DFT results

O vacancy decorated with 2 H near the interface of amorphous HfO2 on amorphous SiO2 (model no. 2), 0.3 Å into the amorphous HfO2 from interface 1 | hybrid DFT (HSE06) (remark: one site in one model; a metastable level; the passivant doesn't stay bonded at the defect; includes a wider rearrangement of the stack; an unsure charge correction; this method missed its lab check) | transition level above valence band of amorphous HfO2 (+4/+3) 4.41 eV
nitrogen vacancy near the HfO2/GaN(0001) interface, 1.5 Å into the GaN from interface 1, the Ga face, (0001), of GaN against HfO2, at a site bonded to 4 Ga | hybrid DFT (HSE06) (remark: one site in one model; one charge is only metastable; the defect moves or rebonds away from this site; includes a wider rearrangement of the stack; this method missed its lab check) | transition level above valence band of amorphous HfO2 (+1/-1) 4.74 eV | transition level below conduction band of amorphous HfO2 (+1/-1) 0.82 eV
O vacancy with added H near the amorphous HfO2/amorphous Al2O3 interface, 0.9 Å into the amorphous Al2O3 from interface 1 | DFT (r2SCAN) (remark: one site in one model; a metastable level in HSE06; the glass itself may hold the carrier; includes a wider rearrangement of the stack; the same calculation in HSE06 missed its lab check) | transition level above valence band of amorphous HfO2 (0/-1) 3.69 eV
interstitial O near the interface of amorphous HfO2 on amorphous InGa3Zn2O8, 3.1 Å into the amorphous HfO2 from interface 1, bonded to 1 Hf + 2 O at charge +2, bonded to 4 Hf at charge -2 | hybrid DFT (HSE06) (remark: one site in one model; a metastable level; includes a wider rearrangement of the stack; the defect moves or rebonds away from this site; not converged with the cell's size; its depth differs with its charge; this method missed its lab check) | transition level above valence band of amorphous HfO2 (-1/-2) 1.43 eV | transition level below conduction band of amorphous HfO2 (-1/-2) 4.12 eV